Calculated properties

At the WC level, the (100) surface of orthorhombic BaCaGe (Pnma, no. 62) (t_film = 8.5 Å) shows a theoretical band gap Eg of 0.00 eV. At the PBEsol level, CaZrGe2O7 (C2) (remark: doubtful: the cell is unstable against strain in DFT) shows a bulk modulus B of 123 GPa.